{"compound": "elementary step CHOH* → CH* + OH* on TiN(100) with mixed N/Ti termination", "method": "r²SCAN+rVV10//rev-vdW-DF2", "remark": "the same calculation in rev-vdW-DF2 missed its lab check", "Ea from the adsorbed reactant [eV]": 0.32}